DFT results

[r2SCAN] orthorhombic Hf18Si19 (Pmma): heat of formation = -0.8 eV per atom
[optB88-vdW] rhombohedral Li14Pt5B10C10 (R-3m): heat of formation = -0.5 eV per atom